Calculated properties

We ran SevenNet-0 (machine-learned potential) on TiCoCuAl (P4mm) and found that its shear modulus (Hill average) is 38.03 GPa, its Young's modulus (Hill average) is 104.9 GPa, its elastic constant C11 is 185.8 GPa, its elastic constant C12 is 156.8 GPa, its elastic constant C13 is 129.9 GPa and its elastic constant C33 is 140.6 GPa.

When AgF₄KLi₂ (I4̄, #82) is calculated with PBE, the shear modulus (Hill average) is 12.03 GPa, the Young's modulus (Hill average) is 32.51 GPa, the highest zone-centre vibration of the computed cell is 449.4 cm⁻¹, the Poisson's ratio (Hill average) is 0.351, the longitudinal speed of sound in a polycrystal is 3.885 km/s and the transverse speed of sound in a polycrystal is 1.863 km/s.

When Ga₄Se₃Te (P3m1, #156) is calculated with PBE+D3(BJ), the shear modulus (Hill average) is 18.38 GPa, the Young's modulus (Hill average) is 45.84 GPa, the elastic constant C11 is 85.93 GPa and the elastic constant C12 is 22.30 GPa.

When Ag₃CaLi₂ (P3̄m1, #164) is calculated with PET-OMat-S (machine-learned potential), the shear modulus (Hill average) is 15.57 GPa, the Young's modulus (Hill average) is 40.92 GPa, the highest zone-centre vibration of the computed cell is 334.5 cm⁻¹, the Poisson's ratio (Hill average) is 0.314, the longitudinal speed of sound in a polycrystal is 3.328 km/s and the transverse speed of sound in a polycrystal is 1.733 km/s.

When Cu5Al (P2/m) is calculated with EAM (force field), the shear modulus (Hill average) is 52.79 GPa and the Young's modulus (Hill average) is 141.3 GPa.

When InO₃Sc (R3c, #161) is calculated with SevenNet-l3i5 (machine-learned potential), the shear modulus (Hill average) is 64.54 GPa, the Young's modulus (Hill average) is 170.7 GPa, the elastic constant C11 is 265.9 GPa, the elastic constant C12 is 137.3 GPa, the elastic constant C13 is 110.4 GPa and the elastic constant C33 is 211.1 GPa.

We ran SevenNet-0 (machine-learned potential) on Si₂TiZr (Pmn2₁, #31) and found that its shear modulus (Hill average) is 63.28 GPa and its Young's modulus (Hill average) is 164.7 GPa.

We ran MACE-MPA-0+D3(BJ) (machine-learned potential) on BiSbSe₂Te (C2/m, #12) and found that its shear modulus (Hill average) is 15.86 GPa, its Young's modulus (Hill average) is 41.39 GPa and its Poisson's ratio (Hill average) is 0.305.

When As₄Ga₅Sb (Cm, #8) is calculated with PBEsol, the shear modulus (Hill average) is 39.92 GPa, the Young's modulus (Hill average) is 99.39 GPa, the Poisson's ratio (Hill average) is 0.245, the Vickers hardness (empirical estimate) is 6.028 GPa, the longitudinal speed of sound in a polycrystal is 4.687 km/s and the transverse speed of sound in a polycrystal is 2.724 km/s.

When N₄Ti₅Zr₃ (Amm2, #38) is calculated with PET-OMat-S (machine-learned potential), the shear modulus (Hill average) is 93.59 GPa and the Young's modulus (Hill average) is 239.8 GPa.

We ran EAM (force field) on Co₂Cu₃ (Immm, #71) and found that its shear modulus (Hill average) is 57.34 GPa and its Young's modulus (Hill average) is 150.2 GPa.

When Bi₄O₄SeTe (Cmmm, #65) is calculated with PBEsol, the shear modulus (Hill average) is 36.57 GPa, the Young's modulus (Hill average) is 95.67 GPa, the highest zone-centre vibration of the computed cell is 451.0 cm⁻¹ and the energy of mixing from Bi2O2Se and Bi2O2Te in the I4/mmm structure is 8.327 meV/atom.

When C₃NbTa₂ (C2/m, #12) is calculated with PET-OMat-S (machine-learned potential), the shear modulus (Hill average) is 177.3 GPa and the Young's modulus (Hill average) is 445.0 GPa.

We ran PBE on cubic perovskite CsHgF3 (Pm-3m) and found that its shear modulus (Hill average) is 16.61 GPa, its Young's modulus (Hill average) is 44.79 GPa, its elastic constant C11 is 80.56 GPa, its elastic constant C12 is 33.71 GPa and its elastic constant C44 is 13.15 GPa.

We ran Stillinger-Weber (force field) on zincblende CdS and found that its shear modulus (Hill average) is 41.66 GPa, its Young's modulus (Hill average) is 101.8 GPa, its elastic constant C11 is 108.0 GPa, its elastic constant C12 is 37.56 GPa, its elastic constant C44 is 46.58 GPa and its Poisson's ratio (Hill average) is 0.222. As measured, CdS (P63mc) has a shear modulus of 15 GPa. As measured, CdS (hexagonal, P63mc) has a Young's modulus of 42 GPa (polycrystal, 293 K) and a Poisson's ratio of 0.38 (polycrystal, 293 K).

We ran PET-OMat-S (machine-learned potential) on FeGe₂Ru₃Zn₂ (I4mm, #107) and found that its shear modulus (Hill average) is 56.45 GPa, its Young's modulus (Hill average) is 151.0 GPa, its highest zone-centre vibration of the computed cell is 257.8 cm⁻¹ and its energy of mixing from Ru2ZnGe and Fe2ZnGe in the P4/mmm structure is -5.826 meV/atom.